Calculated properties

## cubic BST50 (Fm-3m), -1% uniaxial strain parallel to [110]
DFT (r2SCAN) results
remark: doubtful
hole mass (harmonic mean over directions): 1.168 m_e

## CuBiSCl2 (Cmcm), +2% uniaxial strain along [100], other dimensions held
DFT (LDA) results
remark: doubtful
hole mass (harmonic mean over directions): 1.040 m_e

## rhombohedral Li8HfO6 (R-3), (0001) in-plane biaxial strain of +1.2%
DFT-PBEsol results
hole mass (harmonic mean over directions): 1.227 m_e
energy relative to the unstrained cell: 1.302 meV/atom
mean in-plane stress, positive in tension: 2.431 GPa

## wolframite-type MgWO4 (P2/c), +1.6% biaxial strain in the (100) plane
AM05 results
remark: doubtful
hole mass (harmonic mean over directions): 3.785 m_e

## GeHf2O6 (C222)
DFT-PBEsol results
remark: doubtful
hole mass (harmonic mean over directions): 2.774 m_e

## orthorhombic Ga2AlAs3 (Imm2), +1.6% strain along the [010] axis, no transverse cell relaxation
GLLB-SC results
hole mass (harmonic mean over directions): 0.142 m_e

## 4H-ZnS (P63mc), +1.6% biaxial strain in the (10-10) plane
DFT (LDA) results
hole mass (harmonic mean over directions): 0.415 m_e
energy relative to the unstrained cell: 4.254 meV/atom
mean in-plane stress, positive in tension: 2.239 GPa
expt.: unstrained ZnS (phase not stated): hole mass = 0.57 m_e (average weighted mass)

## rutile SnO2 (P42/mnm), +1.6% biaxial strain in the (001) plane
revTPSS results
hole mass (harmonic mean over directions): 1.409 m_e
energy relative to the unstrained cell: 5.246 meV/atom
mean in-plane stress, positive in tension: 4.405 GPa